First-principles data

melt-quenched amorphous InGaZnO4 (quench rate 3 K/ps), Zn atom (bonded to 4 O; 2.81 Å from the defect) at interstitial H (charge -1; as a hydroxyl; nearest metals In at 2.5 Å, Zn at 2.6 Å, In at 2.6 Å, Ga at 2.8 Å and Zn at 2.8 Å) by LAK on r2SCAN geometries (remark: such values missed their lab check; a learned potential made the glass; it may ionize in a larger cell; metals trap two of the electrons, and in HSE06 such forms are almost never as stable as charge +1) -> ⁶⁷Zn C_Q 16.5 MHz